## AuCuCd2Pb2 (space group F222, No. 22), (110) surface plane, thickness t = 7.1 Å
revPBE+D3(BJ) results
work function φ: 3.87 eV

## RbBSe3 (space group P2_1/c, No. 14)
HSE06@PBE results
calculated Eg (direct): 2.550 eV

## NaLiAsPN4 (space group I-4, No. 82), substitutional S on the N site, substitution level 1/16
r2SCAN results
remark: doubtful
total magnetic moment per cell: 1 μB

## InGaSe2 (space group P63mc), sheet, 2 layers
r2SCAN+D3(BJ) results
calculated band-gap energy: 1.44 eV

## Hf2Zr3Al (space group R32, No. 155), substitutional Ta on the Hf site, substitution level 1/8
PBEsol results
average DOS within approximately ±0.4 eV of the Fermi level: 0.904 states/eV per atom

## manganese selenide (space group R-3m, No. 166), neutral Mn vacancy defect, 28-atom host supercell, Mn-rich regime
PBEsol results
energy of formation: 0.29 eV

## zinc selenide, (110) thin film, approximately 8 Å thick
HSE06 results
E_vac − E_VBM: 6.33 eV

## ferroelectric orthorhombic hafnium oxide, (100) surface plane, thickness t = 10.4 Å
r2SCAN results
remark: doubtful: the cells may differ in a second way, such as a distortion that only some of them made, so their differences needn't come from the stated change
surface energy per unit area: 1.57 J/m²

## NbTaV2Se8 (space group P-1, No. 2)
PET-OMat-S (machine-learned potential) results
transverse wave speed cT in a polycrystalline solid: 2.602 km/s
Debye temperature derived from elastic moduli: 306.7 K

## Ga3PAs2 (space group Cm, No. 8)
PBE results
formation energy from the elements: -0.36 eV/atom

## GeSi2N4 (space group Imma, No. 74)
PBE0 results
calculated largest gap near EF: 3.946 eV
calculated HOMO-LUMO gap: 3.946 eV

## VPtNi (space group Pmmm, No. 47), (110) surface plane, thickness t = 8.5 Å
PBEsol results
surface energy per unit area: 2.42 J/m²